DFT results

Calculations on Na2SnCl4F2 (C2/m) with SevenNet-0 (machine-learned potential) (remark: doubtful: the cell and its end members may not have kept one structure) yield a mixing enthalpy with respect to P-31m Na₂SnF₆ and P-31m Na₂SnCl₆ of 24.39 meV/atom.